Calculated properties

The recoil ejection of Zn from the surface of bare wurtzite ZnO(10-10) (kick 25° from the outward normal at a random open azimuth to the Zn atom, which has 3 Zn-O bonds to the surface and lies 0.34 Å below the highest atom, 1.34 nm² cell at 0 K, one trajectory after a recoil of 9.671 eV) was studied in r²SCAN molecular dynamics, where its restoring force on the zinc atom at t = 11.55 fs equals 2.30 eV/Å, its restoring force on the zinc atom at t = 22.68 fs equals 3.82 eV/Å, its restoring force on the zinc atom at t = 35.76 fs equals 3.32 eV/Å, its restoring force on the zinc atom at t = 51.78 fs equals 2.51 eV/Å, its restoring force on the zinc atom at t = 72.76 fs equals 2.07 eV/Å and its restoring force on the zinc atom at t = 102.76 fs equals 0.57 eV/Å.